DFT results

## HfC [Fm-3m], dissolved Si, rich limits set by the pure elements or spontaneous vacancies, ignoring other compounds
DFT (r2SCAN) results
remark: this method missed its lab check
equilibrium Ea for C-vacancy-assisted diffusion from the ground-state site, Hf-rich: 3.01 eV
activation energy for C-vacancy-mediated diffusion at equilibrium under C-rich conditions, referenced to the most stable site: 4.46 eV

## cubic Sc2O3 [Ia-3], N on O's site next to a vacancy of Sc, charge +4, C1 symmetry, local vibrational mode: the 3rd highest of 5 found about its light atoms, mostly of atoms other than the defect's N
DFT (r2SCAN) results
remark: its lab check passed, but had no case like this
harmonic ¹⁴N → ¹⁵N isotope shift for the defect N atom: -1.9 1/cm

## hydroxylated α-quartz SiO2(10-10) with 7.6 vicinal silanols nm⁻², etch step (*O)3Si(OH) + HF(g) + H2O(g) → (*O)3SiF + H2O(g) + H2O(g) (HF replacing OH, with H2O as the proton's relay), simulation box with 1.31 nm² in-plane area
transition-state theory on HSE06-D3(BJ)//r2SCAN+rVV10 with a ωB97M-V cluster correction results
remark: r2SCAN+rVV10 missed its lab check on barriers; the products lie above the transition state; the saddle may be that of another motion; this method's largest rise lies between other states
log10 of the rate constant in s⁻¹ for reaction from the adsorbed state at 25 °C: -7.0
log10 of the rate constant in s⁻¹ for reaction from the adsorbed state at 250 °C: 1.7
log10 of the rate constant in s⁻¹ for reaction from the adsorbed state at 600 °C: 6.4

## HfSiO4 [I41/amd], N on O's site, net spin 1 μB at charge 0 and 0 μB at charge -1
DFT (r2SCAN) results
remark: such values missed their lab check
Franck–Condon energy EFC in final charge state 0, from the ground-state geometry of initial charge state -1: 1.13 eV
mean number of phonons emitted (Huang–Rhys factor) on relaxing in charge state 0 from the charge -1 geometry: 29
accepting-mode phonon energy ħΩ for charge state 0, along the 0/-1 configuration coordinate: 33 meV
Franck–Condon energy EFC in final charge state -1, from the ground-state geometry of initial charge state 0: 1.18 eV
mean number of phonons emitted (Huang–Rhys factor) on relaxing in charge state -1 from the charge 0 geometry: 28
accepting-mode phonon energy ħΩ for charge state -1, along the 0/-1 configuration coordinate: 35 meV

## Cl interstitial in amorphous In-Ga-Zn-O (In:Ga:Zn = 4:1:1)
HSE06 (relaxed in HSE06) results
remark: a learned potential made the glass; not checked against measurements; a lower hop is often missed; one hop doesn't show how mobile it is
site-to-site standard deviation of the lowest single-hop migration barrier of Cl in charge state -1: 0.46 eV

## breaking of the Ge-O bond in a cluster model of GeO2, Ge(OH)3-OGe(OH)3, on reaction with F⁻ in the aqueous phase, associative pathway, 2 additional explicit waters, etchant concentration 1 mol/L
LC-ωPBE-D3(BJ)/SMD//B3LYP-D4 results
remark: this method missed its lab check
Gibbs free energy of activation ΔG‡ at 25 °C for the greatest climb from the reactants or any previously reached minimum: 57.4 kJ/mol
log10 of the reaction rate per bond in 1/s from the Eyring equation at 25 °C with 1 M etchant: 2.7

## GaN(0001) with three Cl for every four top Ga atoms, etch step *GaCl2 + *N + HF(g) + H2O(g) → *GaCl2-F + *N-H + H2O(g), where F is shared with Ga (HF splitting its H-F bond over GaCl2 and N, with H2O as the proton's relay), periodic surface cell, 1.05 nm² in area
rev-vdW-DF2//r2SCAN+rVV10 results
remark: not checked against measurements; other bonds change too; the polar slab has an unscreened field
total adsorption energy of both molecules before reaction, negative if bound: -1.25 eV

## Al7BN8 [Cm, No. 8], Re dopant on a B site (Re_{B}), ordered phase of the alloy
DFT (r2SCAN) results
dNN(Re–N) at q = +4: 1.83 Å
distance of the Re atom from the lattice site, charge +4: 0.13 Å
dNN(Re–N) at q = +3: 1.86 Å
distance of the Re atom from the lattice site, charge +3: 0.18 Å
dNN(Re–N) at q = +2: 1.92 Å
distance of the Re atom from the lattice site, charge +2: 0.23 Å

## diffusion of the interstitial O along the coincidence interface of NiAl(110) with Ta-terminated WC-type TaN(0001), 13:20 supercell match, relative rotation 16.1°, with the strain (1.5% and -0.6%) applied to TaN
DFT (r2SCAN) results
remark: this method missed its lab check; an idealized interface
E_segr vs the same defect in bulk NiAl (<0 = bound): -2.54 eV

## adsorbate-free MgO(100), reaction Mg* + 2 HCl(g) + 2 NMe3(g) → Mg vacancy holding 2 H + MgCl2(NMe3)2(g) at a top Mg atom (originally bonded to 5 O), periodic surface cell, 1.41 nm² in area
RPBE//r2SCAN+rVV10 results
remark: not checked against measurements
energy of the overall reaction per atom removed: -0.84 eV

## Si-H bond cleavage in Si(SiH3)3-H (Si cluster model) by aqueous F⁻, etchant 1 mol dm⁻³, 1 additional explicit solvent water, associative mechanism
ωB97M-V/C-PCM//B3LYP-D4 results
remark: this method missed its lab check; with so few waters the barrier may be far off
Gibbs free energy of activation ΔG‡ at 25 °C for the greatest climb from the reactants or any previously reached minimum: 91.3 kJ/mol
log10 of the reaction rate per bond in 1/s from the Eyring equation at 25 °C with 1 M etchant: -3.2

## Hf0.5Zr0.5O2:(Ge,Ti) in the polar Pca2₁ phase, on 6.25% and 6.25% of cation sites respectively, stress-free, single Hf14Zr14Ge2Ti2O64 special quasirandom structure, collective polarization reversal through the Pbcm intermediate with oxygen crossing the cation planes
DFT (PBEsol) results
remark: not checked against measurements
ΔEsw (switching barrier): 141.6 meV per formula unit
energy of the polarization-reversed state with respect to the starting state, for a fixed dopant arrangement: 0.5 meV per formula unit
c-axis spontaneous polarization, half the polarization change on switching: 79.4 μC cm⁻²

## Si_C near the 4H-SiC(11-20)/SiO2 interface, 4-fold Si-coordinated site in 4H-SiC, 6.8 Å away from interface 1
hybrid DFT (HSE06) results
remark: one site in one model; one charge is only metastable; this method missed its lab check
(+2/+1) charge transition level above the VBM of 4H-SiC: -0.22 eV
+2/+1 defect level measured down from the conduction-band bottom of 4H-SiC: 3.36 eV
Et − Ev (+2/+1), a-SiO2: 2.16 eV
thermodynamic transition level (+2/+1), energy below the conduction band minimum of amorphous SiO2: 5.31 eV

## the reactant complex of the gas-phase abstraction Ni(dmap)2 + CH3 → Ni(CH3N(CH3)CH2C(CH3)O)(dmap) + CH4, doublet; dmap: 1-dimethylamino-2-propoxide
ωB97X-D3(BJ) results
distance between the C and H atoms whose bond is broken in the reaction: 1.11 Å
MBO(C–H) for the bond broken during the reaction: 0.89
C–H separation for the bond created by the reaction: 3.00 Å
MBO(C–H) for the bond formed during the reaction: 0.00

## pristine Cu(110), ordered monolayer of the thiol C10H5F17S (R-SH → RS* + ½ H2, R = 1H,1H,2H,2H-perfluorodecyl), packing density 3.19 molecules/nm², 2 per supercell
optB88-vdW on rev-vdW-DF2 geometries results
remark: not checked against measurements; noisy by about 0.05 eV
Φ_bare: 4.78 eV

## an SnS-type monolayer of SiGeSe2 (Si and Se above, Ge and Se below), in a form with no polar shift, on its own relaxed lattice
r2SCAN+rVV10 results
remark: not checked against measurements; the gap closes away from the polar form, so it's sensitive to the k-mesh
relative energy E_rel with the polar configuration as reference: 213.78 meV per 4-atom cell

## amorphous Nb2O5, reaction Nb-O + HCl → Nb-Cl + H-O of one molecule with one Nb-O bond, at one 1.94 Å bond picked as typical, with the attacked Nb bonded to 7 O, and the leaving O to 2 Nb at an angle of 166° to the bond
r2SCAN+rVV10 results
remark: this method missed its lab check on reaction energies; a learned potential made the glass; other bonds change too; the search is unsure in glasses with a metal; the molecule falls apart with no barrier; the attacked bond doesn't fully break
ΔEr with respect to the isolated gas molecule and the empty glass host (exothermic if < 0): -0.03 eV

## the reaction Si3H8* → SiH3SiH2* + SiH3* on Co/Si-terminated CoSi(100) precovered with 1.3 iPr-amd per nm², 1.56 nm² cell, iPr-amd: N,N'-diisopropylacetamidinate
r2SCAN+rVV10//rev-vdW-DF2 results
remark: the same calculation in rev-vdW-DF2 missed its lab check on clean surfaces' barriers; the slab's lower magnetic state isn't used; the clean surface's cell may differ in width
ΔETS relative to the clean surface (gas-phase reference for both): 0.27 eV

## polar orthorhombic (Pca21) HfO2 with Ag on 6.25% of the cation sites and compensating vacancies on 4.69% of the O sites, no applied stress, random alloy modelled by one Hf30Ag2O61 SQS, single-domain, axis convention: 1 the longest axis, 3 parallel to P on the fluorite-referenced branch
DFT (LDA) results
remark: not checked against measurements; uncertain, as one strain is very soft
piezoelectric strain constant d33: -3.9 pm/V
piezoelectric strain constant d31: 24.1 pm/V
piezoelectric strain constant d32: -10.0 pm/V
piezoelectric strain constant d15: 38.3 pm/V
piezoelectric strain constant d24: 46.6 pm/V

## amorphous 3:1:1 indium-gallium-zinc oxide, O atom (bonded to 1 In and 2 Ga; 3.95 Å from the defect) at an O vacancy holding two H (charge +2; as one H on metal and a hydroxyl; the missing O was bonded to 1 In and 2 Ga; nearest metals Ga at 1.9 Å, Ga at 2.2 Å, In at 2.8 Å, In at 3.4 Å and In at 3.5 Å)
HSE06 on r2SCAN geometries results
remark: such values missed their lab check; a learned potential made the glass
NQCC C_Q for ¹⁷O: 4.08 MHz

## Ru(cymene)(chd) adsorbed on Ru(0001) precovered with 7.5 O per nm², 1.59 nm² cell, chd: 1,3-cyclohexadiene, cymene: p-cymene
optB88-vdW//rev-vdW-DF2 results
remark: the same calculation in rev-vdW-DF2 missed its lab check on clean surfaces; includes a transfer of charge that depends on the cell, and is probably overstated; it binds differently on the clean surface
adsorption energy relative to that on the clean surface (positive = destabilized): 0.20 eV

## reaction Ni(acac)* → Ni* + acac* on Al-terminated NiAl(100), acac: acetylacetonate
optB88-vdW//rev-vdW-DF2 results
remark: the same calculation in rev-vdW-DF2 missed its lab check; the saddle is mainly another motion than the bond's breaking
Ea from the adsorbed reactant: 0.23 eV

## clean anatase TiO2(101), Cl atom (bonded to Si, and to Ti of the surface) of intact adsorbed SiMe3Cl, coverage = 0.86/nm2
HSE06 ΔSCF on r2SCAN+rVV10 geometries results
remark: not checked against measurements; at best metastable, as a reacted form is lower
core-level shift (CLS) of Cl 2p3/2 with respect to Cl bound to Si in the free chlorotrimethylsilane molecule: -0.10 eV

## clean (10-10) surface of wurtzite ZnO, N atom (in C2H6N; bonded to 2 C, and to 2 Zn of the surface) of the adsorbed product of the step Sn(NMe2)4 → Sn(NMe2)3* + NMe2*, coverage = 0.75/nm2
r2SCAN+rVV10 results
remark: the product may have lower forms
length of the shortest nitrogen–carbon bond: 1.46 Å
maximum N–C bond length: 1.47 Å
d_min(N_ads–Zn_surf): 2.06 Å
d_max(N–Zn_surf): 2.07 Å
height h above the top non-H atom of the adsorbate-free slab: 1.6 Å